Computed values

r²SCAN run on bcc Nb Σ5 (210)[001] symmetrical tilt grain boundary with C impurity, one impurity atom per 0.98 nm² (remark: this method missed its lab check) finished: segregation energy from an interstitial site in bulk Nb (negative if bound) (most stable site) = -0.74 eV
r²SCAN run on Y₅Ge₃ in #193, r2SCAN-relaxed structure finished: ballistic conductance per area (across the (0001) plane) = 0.200 ×10¹⁵ S/m², ballistic conductance per area (across the (10-10) plane) = 0.151 ×10¹⁵ S/m², ballistic conductance per area (across the (11-20) plane) = 0.151 ×10¹⁵ S/m², ballistic conductance per area (across the (10-11) plane) = 0.190 ×10¹⁵ S/m²
optB86b-vdW run on PtS₂ on GaS (antiparallel heterobilayer, AbbA CbA stacking), atomic planes listed from the bottom, A/B/C for anions, layers strained to share one in-plane unit cell (remark: not checked against measurements) finished: electrostatic potential step (vacuum above minus below) = -210.6 mV, interlayer shear mode of rigid layers = 19.4 cm-1, interlayer breathing mode of rigid layers = 27.4 cm-1
binary-encounter-Bethe (BEB) theory on Hartree-Fock orbitals with an ωB97M-V threshold run on gaseous TiH2F2, name: difluorodihydridotitanium (remark: not checked against measurements; Hartree-Fock's electronic state may differ from DFT's) finished: total electron-impact ionization cross section at 200 eV = 5.00 Å², total electron-impact ionization cross section at 500 eV = 3.23 Å², total electron-impact ionization cross section at 1000 eV = 2.04 Å²
LAK on r²SCAN geometries run on bulk InP (F-43m) in which 3.12% of the indium sites are occupied by magnesium (impurity density 6.1×10²⁰ cm⁻³), regular array of uncharged dopant atoms, r2SCAN+rVV10-optimized cell of the undoped host, spin-orbit effects omitted (remark: not checked against measurements) finished: band velocity relative to the undoped band's (corrected for the array's band folding, at the Fermi surface) = 0.97, spectral weight kept by the unfolded band (at the Fermi surface) = 98 %, share of the band on Mg (at the Fermi surface) = 0.3 %, share of the band on the replaced atom before doping (at the Fermi surface) = 0.8 %
GGA-PBEsol run on antipolar orthorhombic (Pbca) Hf₀.₅Zr₀.₅O₂ co-doped with 6.25 cat.% La and 6.25 cat.% Ta, stress-free, Hf₁₄Zr₁₄La₂Ta₂O₆₄ SQS supercell, one configuration (remark: not checked against measurements) finished: shortest edge of the pseudocubic cell = 5.044 Å, middle edge of the pseudocubic cell = 5.093 Å, longest edge of the pseudocubic cell = 5.248 Å
PBEsol ΔSCF on r²SCAN+rVV10 geometries run on clean α-Al₂O₃(0001), surface O atom (bonded to 3 Al, and to Hf of the adsorbate; 0.1 Å below the adsorbate-free surface's top heavy atom; one of 3 alike) beside the adsorbed product of the step Hf(NEtMe)4 → Hf(NEtMe)3* + NEtMe*, surface concentration Γ = 0.73 nm⁻² (remark: its lab check passed, but had no case like this; the product may have lower forms) finished: core-level O 1s binding energy (from the vacuum level of the adsorbate-free surface, calibrated to one measured line) = 535.84 eV, core-level O 1s binding-energy shift (relative to the substrate's own line) = 0.38 eV
HSE06+rVV10 on r²SCAN+rVV10 geometries run on one Cs atom on free-standing pristine monolayer 1H-MoS2 (remark: not checked against measurements) finished: barrier to pass through the sheet from where it lands = 13.24 eV
r²SCAN run on low-density amorphous structure of InGaZnO₄ at 5.24 grams per cubic centimetre, O atom (bonded to 1 In, 1 Ga and 1 Zn; 2.95 Å from the defect) at an O vacancy holding two H (charge 0; as two H on metals; the missing O was bonded to 2 Ga and 1 Zn; nearest metals Ga at 1.9 Å, Zn at 2.1 Å, Ga at 2.2 Å, In at 3.4 Å and Ga at 3.7 Å) (remark: not checked against measurements; a learned potential made the glass; with the core hole its sign may differ) finished: initial-state O 1s binding-energy shift (relative to its element's mean in the defect-free film) = 0.47 eV, initial-state O 1s binding-energy shift (relative to the same atom without the defect) = 0.22 eV
PBEsol (partly with r²SCAN force constants) + T-matrix and Boltzmann transport run on cubic InP in #216, Au_In defect, 1E20 defects/cc, defect charge -2, free-carrier scattering off (remark: the same calculation in r2SCAN missed its lab check on dopants that give free carriers; the defect's scattering is probably a little low) finished: lattice thermal conductivity at 300 K (free paths limited by boundaries to 20 nm) = 3.34 W/(m K), lattice thermal conductivity at 300 K (free paths limited by boundaries to 100 nm) = 6.72 W/(m K), lattice thermal conductivity at 300 K (free paths limited by boundaries to 1000 nm) = 11.9 W/(m K)
GGA-PBEsol run on wurtzite AlN with Mg on 8.33% of the cation sites and Si on 8.33% of the cation sites, (0001) film at -3% biaxial strain, one quasi-random Al40Mg4Si4N48 cell (remark: not checked against measurements) finished: lattice constant a = 3.025 Å, lattice constant c = 5.081 Å
HSE06+D3(BJ)//r²SCAN+rVV10 run on a 6-atom Ag cluster on 4H-SiC(0001), with one H on each top Si atom, unreacted with the surface (remark: the same calculation in r2SCAN+rVV10 missed its lab check; a larger cell may hold a lower, longer shape) finished: energy of the heaped or upright form less the flat-lying form = 0.03 eV
PBEsol + Landauer transport run on HCP Ru(0001)–FCC Rh(111) contact, lowest layer listed first, strain within 0.3%, close-packed rows parallel (remark: the same calculation in r2SCAN missed its lab check; an idealized interface) finished: specific resistance = 0.341 fΩ m², mean electron reflection probability (incident from the lower Ru) = 30.9 %, mean electron reflection probability (incident from the upper Rh) = 47.5 %, Landauer conductance per area = 1.149 ×10¹⁵ S/m²
HSE06-D3(BJ)//r²SCAN+rVV10 with a ωB97M-V cluster correction run on (0001) face of beta-Si₃N₄ carrying 6.0 NH₂ and 6.0 NH groups per square nanometer, etch step (*N)2(*NH)Zr(NH2) + HF(g) → (*N)2(*NH)ZrF + NH3(g) (HF replacing NH2; Zr in place of the reacting Si atom; the site also has a dative bond to *NH), supercell cross-section 1.50 nm² (remark: r2SCAN+rVV10 missed its lab check on barriers; a barrierless path may exist; a higher saddle may lie on the way; the saddle covers only a later part of the step; the saddle may be that of another motion) finished: activation barrier (from the start of the path) = 0.31 eV, transition-state energy (relative to the separated reactants) = -1.59 eV, overall barrier (largest rise from any state to a later one, desorption included) = 0.52 eV
LAK on r²SCAN geometries run on amorphous In-Ga-Zn oxide (In:Ga:Zn = 2:1:1), O atom (bonded to 1 In, 1 Ga and 1 Zn; 2.61 Å from the defect) at an O vacancy holding two H (charge 0; as two H on metals; the missing O was bonded to 2 Ga and 1 Zn; nearest metals Ga at 1.9 Å, Zn at 1.9 Å, Ga at 2.2 Å, Ga at 2.8 Å and In at 3.6 Å) (remark: such values missed their lab check; a learned potential made the glass; includes a lasting rearrangement of the glass) finished: quadrupole coupling C_Q of ¹⁷O = 5.01 MHz
PBE0-D3(BJ)//ωB97X-D3(BJ) run on gas-phase electron–TeHCl collision process yielding the TeH⁺ fragment ion, a neutral Cl atom and 2 free electrons (remark: not checked against measurements) finished: thermochemical threshold energy at 0 K = 11.57 eV
ωB97M-V//ωB97X-D3(BJ) run on gas-phase dissociative electron attachment e⁻ + SiMe(OH)3 → SiMe(OH)2 + OH⁻ (remark: not checked against measurements) finished: thermochemical threshold energy at 0 K = 4.15 eV
harmonic transition-state theory on RPBE//rev-vdW-DF2 run on surface reaction NiCl₂_ads + Si_ads → NiCl_ads + SiCl_ads on Si-terminated NiSi₂(111) (remark: the path may rise further; the barrier may be too low, as DFT didn't follow the whole path; only an estimate, as no saddle converged) finished: log10 of the backward rate constant in s⁻¹ (300 °C, per site at unit coverages) = 7.2
r²SCAN ΔSCF on HSE06 geometries run on SiO₂/Si₃N₄, Si atom (bonded to 1 N at 1.61 Å and 3 O at 1.62 to 1.83 Å; 1.7 Å from the defect's centre; 1.5 Å into the amorphous SiO2 from the interface) at an O vacancy (charge 0; 1.4 Å into the amorphous SiO2 from the interface) in a stack (remark: atoms' shifts narrowly missed their lab check; one small model of the interface; atoms move off their sites; the frozen core made Si's shifts 12% too large in test molecules) finished: core-level Si 2p binding-energy shift (relative to the same atom without the defect) = -0.46 eV
r²SCAN on r²SCAN+rVV10 geometries run on clean TiN(100) slab, surface Ti atom (bonded to 5 N, and to N of the adsorbate; level with the adsorbate-free surface's top heavy atom; one of 3 alike) beside reacted Sn(NMe2)4 (split into C6H18N3Sn (on Ti) and C2H6N (on Ti)), surface concentration Γ = 0.86 nm⁻² (remark: other products may be lower) finished: Bader charge of Ti (ground state) = 1.92 e, Bader charge of Ti (with the core hole, counting its charge) = 1.54 e, range of the initial-state Ti 2p3/2 shifts over the like atoms (highest less lowest) = 0.05 eV
PBE0-D3(BJ)//ωB97X-D3(BJ) run on gas-phase dissociative ionization e⁻ + AcOtBu → tBu + OAc⁺ (rearranged) + 2 e⁻, parent molecule: tert-butyl acetate finished: thermochemical threshold energy at 0 K = 11.31 eV
rev-vdW-DF2 run on adsorbate-free Co(0001) surface, ordered monolayer of the phosphonic acid C11H25O3P (R-PO(OH)2 → RPO3H* + ½ H2, R = undecyl) (remark: not checked against measurements; a small difference, which magnifies errors) finished: reaction energy per added molecule (on going from 3.17 to 3.81 per nm², negative if favourable) = -2.4 eV, reaction energy per added molecule (on going from 3.81 to 4.76 per nm², negative if favourable) = -3.0 eV
r²SCAN on r²SCAN+rVV10 geometries run on 0.25 ML O(fcc)/Ir(111)-(2×2), O atom (bonded to C, and to Ir of the surface) of intact adsorbed CF3COOH, surface concentration Γ = 0.98 nm⁻² (remark: at best metastable, as a reacted form is lower; a bond of the surface opens) finished: Bader charge of O (ground state) = -1.07 e, Bader charge of O (with the core hole, counting its charge) = -0.69 e, adsorbate's gain of Bader electrons with the core hole (which overstates the charge transfer) = 0.58
r²SCAN run on Cl in place of Si at the Σ = 5 (310) symmetric tilt grain boundary (tilt axis [001]) in fluorite CoSi₂, substitutional at the most compressed Si site, one solute per 0.89 nm² (remark: not checked against measurements; the solute relaxes over 1 Å off that site) finished: segregation energy from a substitutional site in bulk CoSi2 (negative if bound) = -0.17 eV
ωB97M-V//ωB97X-D3(BJ) run on gas-phase bond cleavage in Re(O)H⁻ yielding ReH + O⁻ (remark: not checked against measurements; includes a large, rough spin-orbit shift) finished: dissociation energy at 0 K = 6.07 eV
transition-state theory on r²SCAN on r²SCAN+rVV10 geometries run on Si₄₀C₄₄H₆₀ model of a-SiC:H at 42 at% H, one Kr atom (remark: not checked against measurements; the glass is a bond-switching model; uncertain by an order of magnitude or more; a real film may be far more permeable) finished: log10 of the permeability in mol/(m s Pa) (dilute gas, 25 °C, median over 5 cells) = -66.7, log10 of the permeability in mol/(m s Pa) (dilute gas, 200 °C, median over 5 cells) = -47.4, log10 of the permeability in mol/(m s Pa) (dilute gas, 400 °C, median over 5 cells) = -37.5
rev-vdW-DF2 run on the reaction O3* → O2* + O* on Rh(111) precovered with 4.0 Cl per nm², 1.01 nm² cell (remark: this method missed its lab check on clean surfaces' barriers; an adsorbed state may be short-lived; it may split as it lands; a stray imaginary mode, so a lower structure may lie near; no saddle was found on the path) finished: energy of the proposed path's top above the adsorbed reactant = 0.12 eV
DD-RSH-CAM run on normal spinel MgAl₂O₄, Fe_Mg defect (remark: this method missed its lab check on levels) finished: zero phonon line (hole capture at charge 0) = 5.05 eV, relaxation energy (hole capture at charge 0) = 1.33 eV, mean phonon energy (hole capture at charge 0) = 89 meV, lower bound on the Huang Rhys factor (hole capture at charge 0) = 15.0, classical barrier to nonradiative capture (hole capture at charge 0) = 2.60 eV, emission peak if radiative (hole capture at charge 0) = 3.72 eV
ωB97M-V//ωB97X-D3(BJ) run on the gas-phase dissociation TeO2(OH)2⁻ → TeO2(OH) + OH⁻ (remark: not checked against measurements) finished: dissociation energy at 0 K = 3.35 eV
HISS run on alpha-quartz SiO₂, Nᵢ defect, μ_tot(q = +1) = 0 μB, μ_tot(q = 0) = 1 μB (remark: such values missed their lab check) finished: vertical emission energy if radiative (electron capture at charge +1) = 4.37 eV, vertical photoionization energy (electron release from charge 0) = 7.80 eV, vertical emission energy if radiative (hole capture at charge 0) = 1.18 eV, vertical photoionization energy (hole release from charge +1) = 4.61 eV
r²SCAN+rVV10 run on one W atom on free-standing pristine monolayer 1T-PtSe2, at its deepest site finished: distance from the sheet's mid-plane = 0.38 Å, Bader charge of W = 1.42 e, Hirshfeld moment of W = 1.07 μB, net spin moment = 2 μB, shortest W-Se distance = 2.39 Å, shortest W-Pt distance = 2.50 Å
rev-vdW-DF2 run on Al(EtCp)Cl adsorbed on Al/Ni-terminated NiAl(110) (remark: this method missed its lab check) finished: formation energy (against Al(s), CH4(g), HCl(g) and H2(g)) = 4.22 eV